DFT results

Within DFT-r2SCAN, PdCo2Hf [P4/mmm, no. 123] is found to have an unscreened Drude plasma frequency ħω_p of 3.89 eV, a lowest plasmon excitation energy of 15.14 eV, an absorptance averaged over the solar spectrum in the opaque limit of 46 %, a T_lum (film thickness 10 nm) of 12 %, a bandwidth of hyperbolic dispersion of 0.00 eV and a mean interband ε″ (800–2500 nm) of 18.

Within DFT-r2SCAN, ZnAuMg3 [Imma, no. 74] is found to have an unscreened Drude plasma frequency ħω_p of 4.83 eV, a smallest principal Drude plasma energy ħω_p of 4.20 eV, a lowest plasmon excitation energy of 9.67 eV, a −ε′/ε″ (633 nm) of 0.70, an absorptance averaged over the solar spectrum in the opaque limit of 25 % and a T_lum (film thickness 10 nm) of 20 %.

Within DFT-r2SCAN, Sc2Pt4AlSi3 [P-4m2] is found to have an unscreened Drude plasma frequency ħω_p of 4.05 eV, a smallest principal Drude plasma energy ħω_p of 3.98 eV, a lowest plasmon excitation energy of 19.04 eV, an absorptance averaged over the solar spectrum in the opaque limit of 46 %, a T_lum (film thickness 10 nm) of 34 % and a bandwidth of hyperbolic dispersion of 0.00 eV.

Within DFT-r2SCAN, LaPdCuSb2 [P4/nmm] is found to have an unscreened Drude plasma frequency ħω_p of 4.10 eV, a smallest principal Drude plasma energy ħω_p of 3.05 eV, a lowest plasmon excitation energy of 13.79 eV, a −ε′/ε″ (633 nm) of 0.06, an absorptance averaged over the solar spectrum in the opaque limit of 43 % and a T_lum (film thickness 10 nm) of 26 %.

Ga4Au4Mg3 [Immm, no. 71] was studied in DFT-r2SCAN, where its unscreened Drude plasma frequency ħω_p equals 6.00 eV, its smallest principal Drude plasma energy ħω_p equals 5.27 eV, its lowest plasmon excitation energy equals 12.33 eV, its −ε′/ε″ (633 nm) equals 0.74, its absorptance averaged over the solar spectrum in the opaque limit equals 27 % and its T_lum (film thickness 10 nm) equals 22 %.

YAg6Si2 [P4/mmm] was studied in DFT-r2SCAN, where its unscreened Drude plasma frequency ħω_p equals 5.21 eV, its smallest principal Drude plasma energy ħω_p equals 4.98 eV, its lowest plasmon excitation energy equals 10.81 eV, its −ε′/ε″ (633 nm) equals 0.76, its absorptance averaged over the solar spectrum in the opaque limit equals 34 % and its T_lum (film thickness 10 nm) equals 38 %.

Within r2SCAN+U+rVV10, NiPdF2 [R-3m] is found to have an unscreened Drude plasma frequency ħω_p of 3.12 eV, a smallest principal Drude plasma energy ħω_p of 0.09 eV, a lowest plasmon excitation energy of 3.78 eV, a transparency bandwidth above the plasmon resonance of 0.00 eV, a −ε′/ε″ (633 nm) of 0.48 and an absorptance averaged over the solar spectrum in the opaque limit of 53 %.

Pt2ZrSc [Amm2, no. 38] was studied in DFT-r2SCAN, where its unscreened Drude plasma frequency ħω_p equals 4.10 eV, its smallest principal Drude plasma energy ħω_p equals 3.59 eV, its lowest plasmon excitation energy equals 12.88 eV, its absorptance averaged over the solar spectrum in the opaque limit equals 42 %, its T_lum (film thickness 10 nm) equals 27 % and its bandwidth of hyperbolic dispersion equals 0.00 eV.

Within DFT-r2SCAN, IrCoLa4 [Cmmm, no. 65] is found to have an unscreened Drude plasma frequency ħω_p of 2.79 eV, a smallest principal Drude plasma energy ħω_p of 2.54 eV, a lowest plasmon excitation energy of 11.20 eV, a −ε′/ε″ (633 nm) of 0.36, an absorptance averaged over the solar spectrum in the opaque limit of 44 % and a T_lum (film thickness 10 nm) of 30 %.

Pd12Sr2Si7 [P-6, no. 174] was studied in DFT-r2SCAN, where its unscreened Drude plasma frequency ħω_p equals 2.75 eV, its smallest principal Drude plasma energy ħω_p equals 2.44 eV, its lowest plasmon excitation energy equals 16.27 eV, its −ε′/ε″ (633 nm) equals 0.38, its absorptance averaged over the solar spectrum in the opaque limit equals 40 % and its T_lum (film thickness 10 nm) equals 31 %.

InZr2HfN [P4/mmm, no. 123] was studied in DFT-r2SCAN, where its unscreened Drude plasma frequency ħω_p equals 1.97 eV, its smallest principal Drude plasma energy ħω_p equals 1.61 eV, its lowest plasmon excitation energy equals 15.91 eV, its absorptance averaged over the solar spectrum in the opaque limit equals 47 %, its T_lum (film thickness 10 nm) equals 19 % and its bandwidth of hyperbolic dispersion equals 0.00 eV.

Within r2SCAN+rVV10, La2SeS [R-3m, no. 166] is found to have an unscreened Drude plasma frequency ħω_p of 3.89 eV, a smallest principal Drude plasma energy ħω_p of 2.83 eV, a lowest plasmon excitation energy of 11.61 eV, a −ε′/ε″ (633 nm) of 1.2, an absorptance averaged over the solar spectrum in the opaque limit of 41 % and a T_lum (film thickness 10 nm) of 76 %.

Within DFT-r2SCAN, CaMoB4 [P6/mmm] is found to have an unscreened Drude plasma frequency ħω_p of 4.64 eV, a smallest principal Drude plasma energy ħω_p of 2.59 eV, a lowest plasmon excitation energy of 6.00 eV, an absorptance averaged over the solar spectrum in the opaque limit of 45 %, a T_lum (film thickness 10 nm) of 34 % and a bandwidth of hyperbolic dispersion of 0.00 eV.

Within DFT-r2SCAN, Au3Ag4 [Immm, no. 71] is found to have an unscreened Drude plasma frequency ħω_p of 8.05 eV, a smallest principal Drude plasma energy ħω_p of 7.63 eV, a −ε′/ε″ (633 nm) of 6.9, an absorptance averaged over the solar spectrum in the opaque limit of 15 %, a T_lum (film thickness 10 nm) of 62 % and a bandwidth of hyperbolic dispersion of 0.00 eV.

Within DFT-r2SCAN, AlGa2Ca4 [R-3m, no. 166] is found to have an unscreened Drude plasma frequency ħω_p of 3.06 eV, a smallest principal Drude plasma energy ħω_p of 2.66 eV, a lowest plasmon excitation energy of 11.11 eV, a −ε′/ε″ (633 nm) of 0.23, an absorptance averaged over the solar spectrum in the opaque limit of 41 % and a T_lum (film thickness 10 nm) of 28 %.

Within r2SCAN+rVV10, ScBaSe2 [R-3m, no. 166] is found to have an unscreened Drude plasma frequency ħω_p of 3.87 eV, a smallest principal Drude plasma energy ħω_p of 3.71 eV, a lowest plasmon excitation energy of 1.73 eV, a transparency bandwidth above the plasmon resonance of 0.00 eV, an absorptance averaged over the solar spectrum in the opaque limit of 62 % and a T_lum (film thickness 10 nm) of 88 %.